Computed values

4H-SiC (P63mc), Ru on Si's site, on the hexagonal site of Si, net spin 0 μB at charge 0 and 1 μB at charge -1 by DD-r2SCAN (remark: such values missed their lab check) -> relaxation energy in charge state 0, from the equilibrium geometry of charge state -1 0.30 eV, Huang–Rhys S of the final charge state 0 after a vertical transition at the geometry of charge state -1 3.6, effective phonon energy ħΩ in charge state 0, along the 0/-1 configuration coordinate 74 meV, relaxation energy in charge state -1, from the equilibrium geometry of charge state 0 0.29 eV, Huang–Rhys S of the final charge state -1 after a vertical transition at the geometry of charge state 0 3.6, effective phonon energy ħΩ in charge state -1, along the 0/-1 configuration coordinate 73 meV